1. h-boron nitride, complex of a B vacancy and N-site C, at the measured lattice, charge -1, spin 1/2, about C1 symmetry, nucleus: N with 3 B at 1.42 to 1.63 Å, part of the defect, 2.82 Å from the atom with the most spin: r²SCAN on HSE06 geometries (remark: a lower, rearranged state exists) quadrupole coupling eQVzz/h of ¹⁴N -2.71 MHz, net spin on the atom (in its Voronoi cell) 0.004 electrons